First-principles data

bare W(110), ordered monolayer of the thiol C11H22S (R-SH → RS* + ½ H2, R = undec-10-enyl), 4.72 molecules per nm², 1 per cell by r2SCAN+rVV10 on rev-vdW-DF2 geometries (remark: this kind of calculation missed its lab check; such changes were mostly too negative) => work-function modification Δϕ due to the coating -2.00 eV